{"formula": "Zn2SnO4", "sg": "P4122", "case": "ion: H, by: interstitial, directions: 1", "xc": "a learned potential (on structures that it relaxed and DFT didn't)", "ML-potential diffusion barrier for interstitial hydrogen along the most favourable path [eV]": 0.369}
{"formula": "HfGe", "sg": "Cmcm", "case": "(001) facet", "xc": "r2SCAN", "γ_surf [J/m2]": 1.52}
{"formula": "YAu4Si2", "sg": "Cmmm", "case": "(010) facet", "xc": "r2SCAN", "γ_surf [J/m2]": 0.91}
{"formula": "KCu3S2", "sg": "C2/m", "xc": "r2SCAN+rVV10", "magnetic moment [μB per atom]": 0.00}
{"formula": "Ni4TiGeO8", "sg": "F-43m", "xc": "r2SCAN+U", "K0 [GPa]": 201}
{"formula": "TiIn", "sg": "P4/mmm", "xc": "r2SCAN", "calculated density [g/cc]": 6.98, "energy above the convex hull of competing phases [meV/atom]": -25, "E_coh per atom [eV/atom]": 3.80, "density of states at the Fermi level [per eV per atom]": 0.38}
{"formula": "Ti3W", "sg": "P21/m", "xc": "r2SCAN", "heat of formation [eV/atom]": 0.04}
{"formula": "ZnBe2Se3", "sg": "Cc", "case": "Sn_Se", "xc": "the study of a defect in HSE06 (on r2SCAN's structures)", "HSE06 donor charge transition level below the conduction band minimum [eV]": 2.28, "HSE06 acceptor ionisation energy of the defect, measured from the top of the valence band [eV]": 2.06, "deepest defect transition level measured from the nearer of the VBM and CBM (HSE06) [eV]": 1.47}
{"formula": "ScCoAl", "sg": "Amm2", "xc": "r2SCAN", "calculated density [g/cc]": 4.66, "energy above the convex hull of competing phases [meV/atom]": 37, "E_coh per atom [eV/atom]": 4.56, "density of states at the Fermi level [per eV per atom]": 0.58}
{"formula": "BaZn(CO3)2", "sg": "R-3", "xc": "r2SCAN+rVV10", "magnetic moment [μB per atom]": 0.00}
{"formula": "La2O2(CO3)", "sg": "C2/c", "xc": "r2SCAN", "calculated density [g/cc]": 5.34, "energy above the convex hull of competing phases [meV/atom]": -83, "E_coh per atom [eV/atom]": 6.76}
{"formula": "SrPd3Ga2", "sg": "P6/mmm", "xc": "r2SCAN", "shear modulus G [GPa]": 53, "tensile modulus [GPa]": 137}
{"formula": "Heusler ScNi2In", "xc": "r2SCAN+rVV10", "surface energy of the most stable facet and termination [J/m2]": 1.45, "work function ϕ of the energetically favoured termination of the easiest-to-form crystal face [eV]": 4.19}
{"formula": "HfO2", "sg": "Pca21", "measured": "HfO2 (PbCl2 type, Pnma): bulk modulus = 340 GPa", "xc": "r2SCAN+rVV10", "K0 [GPa]": 229}
{"formula": "Cs2KSbBr6", "sg": "Fm-3m", "case": "(311) facet", "xc": "r2SCAN+rVV10", "γ_surf [J/m2]": 0.23}
{"formula": "Ca4N2S", "sg": "I41/amd", "xc": "HSE06", "calculated minimum direct band gap [eV]": 2.12}
{"formula": "Heusler ScPd2Al", "xc": "r2SCAN", "heat of formation [eV/atom]": -0.97}
{"formula": "Heusler Ni2HfAl", "sg": "Fm-3m", "case": "neutral v_Ni", "xc": "r2SCAN", "net moment change per monovacancy (ΔM_vac) [μ_B]": 0.00}
{"formula": "Sr3Ag2Ge3", "sg": "Cmcm", "case": "(001) surface", "xc": "RPA, on RPBE's structures", "CO adsorption energy (RPA) [eV]": -1.32}
{"formula": "TaFeSi", "sg": "Pnma", "case": "compare: elements", "xc": "RPBE", "V_RPBE [Å³ per atom]": 13.64, "RPBE formation energy [eV/atom]": -0.576, "largest atomic magnetic moment calculated with the RPBE functional [μ_B]": 0.00}
{"formula": "CuIn2AsS2", "sg": "I-4m2", "xc": "r2SCAN+rVV10", "equilibrium crystal shape (ECS) elongation": 1, "equilibrium morphology flatness": 1.62, "Wulff area fraction of the main facet family [%]": 42, "average surface energy of the equilibrium crystal shape [J/m2]": 0.59, "energy of formation of a 5 nm nanocrystal [eV/atom]": -0.394, "ECS sphericity": 0.89}
{"formula": "CrOs3", "sg": "P63/mmc", "xc": "r2SCAN", "shear modulus G [GPa]": 213, "tensile modulus [GPa]": 527}
{"formula": "CaFe2O6", "sg": "P-31m", "xc": "HSE06", "calculated minimum direct band gap [eV]": 2.79}
{"formula": "Ti7VO16", "sg": "Immm", "xc": "r2SCANh", "heat of formation [eV/atom]": -3.27}